Calculated properties

RPBE//r2SCAN+rVV10 run on α-cristobalite SiO2(101) with 4.9 single silanols per nm², reaction O-AlMe(OiPr)* + H → O-AlMe(OCMe2)* + H2 (hydrogen abstraction by a radical; following O-H* + AlMe2(OiPr) → O-AlMe(OiPr)* + CH4; the grafted Al is bonded to one O and one OH of the surface), 1.63 nm² cell (remark: not checked against measurements) finished: transition-state energy relative to the adsorbed state = -0.02 eV, apparent activation energy (TS relative to the separated reactants) = 0.08 eV, barrier for the back reaction of the adsorbed products = 0.63 eV, effective energy barrier including the desorption step (largest climb from any state to any later state) = 0.10 eV
ωB97M-V//r2SCAN+rVV10 with a CCSD(T) cluster correction run on Cl-terminated Si(001)-(2×1) under +1.5% biaxial strain, reaction H2(g) + Cl* → H* + HCl(g) (exchange with a surface group; the two bonds swap partners) at a surface Si atom, periodic surface cell, 2.44 nm² (remark: not checked against measurements) finished: transition-state energy relative to the adsorbed state = 2.10 eV, apparent activation energy (TS relative to the separated reactants) = 2.06 eV, barrier for the back reaction of the adsorbed products = 1.48 eV